First-principles data

CsPt2O4 (No. 88); DFT-PBEsol; D_calc 8.24 g/cm³; DOS at EF 0.52 per eV per atom